Calculated properties

a short-circuited CoAl/KNbO3/CoAl (001) heterostructure with Co-terminated CoAl and with KNbO3 in the tetragonal P4mm phase (16 cation planes thick, ending in NbO2 below and KO above, CsCl-type CoAl strained to fit the film, abrupt single-domain model, polarized toward the top interface, planes counted from the interface that the polarization points away from) was studied in r²SCAN+rVV10 (remark: not checked against measurements), where its out-of-plane component of the cation–anion relative polar displacement for cation layer 13 equals 0.13 Å, its out-of-plane component of the cation–anion relative polar displacement for cation layer 14 equals 0.05 Å, its out-of-plane component of the cation–anion relative polar displacement for cation layer 15 equals 0.14 Å and its out-of-plane component of the cation–anion relative polar displacement for cation layer 16 equals -0.21 Å.